DFT results

formula	symmetry	system	lab value	theory	remark	result
ZnGa₂Te₃S	No. 1	at 300 kelvin	-	r²SCAN+rVV10	-	phonon frequency at which cumulative κ_lat reaches 50% of the total 36 cm-1; phonon frequency at which cumulative κ_lat reaches 90% of the total 64 cm-1
α-iron(II) sulphate	-	-	-	r²SCAN+U	-	wavenumber shift per unit pressure of the highest-lying mode 5.3 cm-1/GPa; Grüneisen parameter of the highest-frequency mode 0.30; γ_min for phonon modes with ω ≥ 50 cm-1 0.0; elastic bulk modulus 68 GPa
Nb₅Ni₄P₄	No. 87	-	-	DFT-r2SCAN	-	plasma frequency ωp 2.4 eV; Fermi-surface rms of the electron group velocity 0.27 ×10⁶ m/s; logarithmic average phonon frequency ω_log 24 meV; λ-weighted rms phonon frequency √⟨ω²⟩ 28 meV; Eliashberg function moment 2∫ω α²F(ω) dω 220 meV²; phonon energy ħω where cumulative λ(ω) reaches λ/2 22 meV
AlPSe3S	P1	-	-	DFT-r2SCAN	signs depend on the cell's orientation	second-harmonic generation coefficient d14 29.0 pm/V; second-harmonic generation coefficient d22 -10.5 pm/V; second-harmonic generation coefficient d31 -9.77 pm/V; second-harmonic generation coefficient d32 8.19 pm/V; second-harmonic generation coefficient d11 -7.26 pm/V; second-harmonic generation coefficient d13 -6.29 pm/V
Cs2Al2O(PO4)2	P-1	-	Cs2Al2O(PO4)2 (triclinic): density = 3.502 g/cm³ (single crystal, calculated from X-ray cell)	DFT-r2SCAN	-	ΔE_hull 0.0 meV per atom; cohesive energy 5.52 eV atom⁻¹; mass density 3.48 g/cm³
AISe	No. 160	positive charge carriers (holes)	-	r²SCAN with spin–orbit coupling	The undoped crystal's own electrons and holes change the coefficient by 10 μV/K or more up to 10²⁰ per cm³ at 300 K, up to 10²¹ at 600 K and up to 10²¹ at 900 K, and the second set's often at heavier doping and lower temperature too. Those values, of which some even have their sign reversed, hang on the overlap, and on giving electrons and holes the same relaxation time. r2SCAN can close a real gap. HSE06 gives these bands no gap	S at carrier concentration 1e+18 cm⁻³ and T = 300 K -32 μV/K; S at carrier concentration 1e+19 cm⁻³ and T = 300 K -31 μV/K; S at carrier concentration 1e+20 cm⁻³ and T = 300 K -21 μV/K; S at carrier concentration 1e+21 cm⁻³ and T = 300 K 41 μV/K
FeAlO(PO₄)	No. 14	-	-	r²SCAN+U	-	u_rms(P) along a at 298 K 0.071 angstrom; root mean square displacement (RMSD) of P along the crystallographic b axis at 298 K 0.068 angstrom; square root of the c-axis mean-square displacement (MSD) of P at 298 K 0.075 angstrom; u_rms(O) along a at 298 K 0.099 angstrom; root mean square displacement (RMSD) of O along the crystallographic b axis at 298 K 0.090 angstrom; square root of the c-axis mean-square displacement (MSD) of O at 298 K 0.095 angstrom
Cu₃TaTe₂Se₂	No. 35	-	-	r²SCAN+rVV10	-	u_rms(Cu) along a at 298 K 0.115 angstrom; root mean square displacement (RMSD) of Cu along the crystallographic b axis at 298 K 0.120 angstrom; square root of the c-axis mean-square displacement (MSD) of Cu at 298 K 0.117 angstrom; u_rms(Ta) along a at 298 K 0.079 angstrom; root mean square displacement (RMSD) of Ta along the crystallographic b axis at 298 K 0.084 angstrom; square root of the c-axis mean-square displacement (MSD) of Ta at 298 K 0.082 angstrom
SrCl₂·2H₂O	No. 15	-	-	r²SCAN+rVV10	-	isochoric specific heat capacity (298 K) 0.732 J/(g K)
AgAuS2	C2/m	-	-	r²SCAN+rVV10	-	DOS at EF with SOC 0.09 per eV per atom
c-trizirconium tetranitride	No. 220	positive charge carriers (holes)	-	HSE06 with spin–orbit coupling	-	peak τ-scaled power factor σS²/τ at room temperature under the constraint abs(S) ≥ 100 μV K⁻¹ 9.3 ×10¹⁰ W/(m K² s)
Zr₂Ni₂AlBi	No. 122	-	-	DFT-r2SCAN	-	square root of the c-axis mean-square displacement (MSD) of Zr at 298 K 0.065 angstrom; rms displacement of Zr perpendicular to c at 298 K 0.066 angstrom; square root of the c-axis mean-square displacement (MSD) of Ni at 298 K 0.070 angstrom; rms displacement of Ni perpendicular to c at 298 K 0.069 angstrom; square root of the c-axis mean-square displacement (MSD) of Al at 298 K 0.072 angstrom; rms displacement of Al perpendicular to c at 298 K 0.076 angstrom